Simulation summary

Task: estimate the LDA+SOC result for the trigonal Ag₂CaS₂ (112̄0) surface (P3̄m1, #164) (6.2 Å thick film).
Answer: ionization energy 4.83 eV